DFT results

When tetragonal SrCo2As2 (space group I4/mmm, No. 139) is calculated with DFT (PBEsol), the electronic density of states near the Fermi level (within about 0.2 eV) is 0.714 states/eV per atom, the degree of spin polarisation around EF is 28.82 % and the largest local spin magnetic moment μ_spin is 0.433 μB.

In experiments on bulk OsSi (cubic, P213), the band gap is 0.34 eV. When the (001) face of FeSi-type osmium monosilicide (space group P2_13, No. 198) (7.1 Å film) is calculated with HSEsol (remark: doubtful: the step to a band edge, which was taken from another method's bands, may not hold here), the calculated bandgap energy is 0.17 eV.

We ran HSE06@PBE on a sheet of Sb4S3Se3 (space group P2/m) (1 layer) and found that its electron affinity (EA) is 4.75 eV.

We ran HSE06@PBE on Ga_Al^0 (site 1 of 3) in monoclinic ordered Ga0.5Al0.5N (space group Cm, No. 8) (24-atom cell) (remark: doubtful) and found that its calculated largest gap near EF is 4.180 eV.

When C_Ni in fcc nickel (1 in 27) is calculated with DFT (PBE), the cell parameter a is 3.527 Å, the mean distance between the dopant and its 12 nearest neighbours is 2.553 Å and the relative variation of the volume per atom is 0.694 %.

We ran WC on Si_i^0 in diamond cubic silicon (space group Fd-3m, No. 227) (54-atom cell, from the pure elements) (remark: doubtful: it includes the strain energy of another functional's geometry) and found that its formation energy is 3.18 eV.

We ran DFT (PBE) on S_C in trigonal TiMoC (space group P3m1, No. 156) (1 in 9) and found that its electronic density of states near the Fermi level (within about 0.4 eV) is 0.591 states/eV per atom.

When O substituting for N (next to 2 Al and 4 Sc) in AlSc4N5 (space group I4/m) (1 in 15) is calculated with DFT (PBEsol), the calculated largest gap near EF is 0.316 eV and the calculated energy of the lowest unoccupied state relative to the highest occupied state is 0.000 eV.

We ran DFT (PBE) on the (100) face of orthorhombic platinum silicide (8.4 Å film) (remark: doubtful: it includes the strain energy of another functional's geometry) and found that its surface formation energy is 1.51 J m-2.

When tetragonal ordered K2.5Na0.5AuO (space group I4/mmm, No. 139) is calculated with DFT (PBEsol) (remark: doubtful: the cell and its end members may not have kept one structure), the enthalpy of mixing ΔH_mix from the Pm-3m end members K3AuO and Na3AuO is 2.665 meV per atom.

When orthorhombic ordered Hf0.5Ti0.5Si (space group Pmc2_1, No. 26) is calculated with DFT (PBE), the enthalpy of formation is -0.77 eV/atom.

When orthorhombic ordered In0.8Ga0.2P (space group Imm2, No. 44) is calculated with r2SCAN meta-GGA, the cell parameter a is 4.106 Å, the cell length b is 20.57 Å and the lattice parameter c is 5.815 Å.

When cubic Laves phase NaAu2 is calculated with DFT (PBE), the electronic density of states near the Fermi level (within about 0.4 eV) is 0.258 states/eV per atom.

When a neutral Zn vacancy (site 2 of 4) in Zn4S2SeTe (space group Pm) (32-atom cell, from the pure elements) is calculated with SevenNet-l3i5 (machine-learned potential), the formation energy is 2.02 eV.

In experiments on TiO2 (TiO2 (B), C2/m), the band gap is 3.0 eV (n-type). We ran DFT (PBEsol) on the (110) face of titania(B) (10.7 Å film) and found that its calculated bandgap energy is 2.78 eV.

When orthorhombic Hf2Ta2WC5 (space group Imm2, No. 44) is calculated with RPBE, the calculated bandgap energy is 0.00 eV.

We ran PBE+D3(BJ) on trigonal PtSeTe (space group P3m1, No. 156) and found that its cell parameter a is 3.924 Å and its lattice parameter c is 4.896 Å.

We ran r2SCAN meta-GGA on the (001) surface of PdSe2 (space group Pa-3) (12.5 Å film) (remark: doubtful: it includes the strain energy of another functional's geometry) and found that its surface formation energy is 0.30 J m-2.

When Cd_Ga in corundum-type gallium(III) oxide (25% Cd) is calculated with DFT (PBEsol), the cell parameter a is 5.160 Å, the lattice parameter c is 13.77 Å, the mean distance between the dopant and its 6 nearest neighbours is 2.252 Å and the relative variation of the volume per atom is 8.685 %.

When the (11-20) face of trigonal LiCrPBr (space group P3m1, No. 156) (5.3 Å film) is calculated with HSEsol, the electron affinity (EA) is 4.31 eV.

When the (110) face of orthorhombic ordered TiGa0.5Al0.5 (space group Pmmm, No. 47) (6.9 Å film) is calculated with r2SCAN meta-GGA, the surface formation energy is 1.79 J m-2.

We ran DFT (PBEsol) on trigonal InGaNAs (space group P3m1, No. 156) and found that its enthalpy of formation is -0.11 eV/atom.

Experiment gives bulk SnS (orthorhombic, Pnma) a band gap of 1.08 eV (single crystal, 300 K, indirect, optical absorption). When the (010) face of alpha-tin(II) sulfide (space group Pnma, No. 62) (6.0 Å film) is calculated with optB86b-vdW, the calculated bandgap energy is 0.88 eV.

We ran WC on the (010) face of FeB-type lanthanum monosilicide (space group Pnma, No. 62) (10.0 Å film) and found that its electronic density of states near the Fermi level (within about 0.2 eV) is 0.820 states/eV per atom.